Calculated properties

Within PBEsol, HfO2: polar orthorhombic HfO2 with 2 H added, in charge state +2, structure 2ea8aa is found to have an E_rel (start = 0) of -0.69 eV.

Within DFT (r2SCAN), ZrO2: monoclinic ZrO2 with 1 Nb added, and 2 O and 1 Zr removed, in charge state +2, structure cc37c3 is found to have an E_rel (start = 0) of -0.33 eV.

Si: silicon with 4 O added and 1 Si removed, structure bcf387 was studied in DFT (r2SCAN), where its E_rel (start = 0) equals -1.63 eV.

Ge: germanium with 2 O and 1 Si added, structure c1a950 was studied in PBEsol, where its E_rel (start = 0) equals -1.95 eV.

Within PBEsol, InAs: the InAs(110) surface with 1 O and 2 S added, structure 7329e6 is found to have an E_rel (start = 0) of 0.11 eV.

MgO: MgO with 1 B, 1 O and 2 H added, and 2 Mg removed, in charge state −1, structure 446801 was studied in DFT (r2SCAN), where its E_rel (start = 0) equals -1.20 eV.

SiO2: α-quartz with 2 O added, structure bc11dd was studied in PBEsol, where its E_rel (start = 0) equals -2.28 eV.

Al2O3: α-Al2O3 with 1 N added and 3 O removed, in charge state +1, structure 3ea588 was studied in PBEsol, where its E_rel (start = 0) equals 0.03 eV.